Simulation summary

| Crystal | Symmetry | System | Theory | Remark | Dissolution energy of Cr with elemental bulk Cr and W as reference states [eV] |
|---|---|---|---|---|---|
| ditungsten carbide | P-31m | Cr-on-W substitution | optB86b-vdW on r²SCAN geometries | not checked against measurements | 0.04 |